rhombohedral Zr₄NbN₅ in R-3m, neutral Cᵢ defect, 30 atoms per supercell
functional: WC
density of states within about 0.4 eV of the Fermi energy: 0.303 states/eV per atom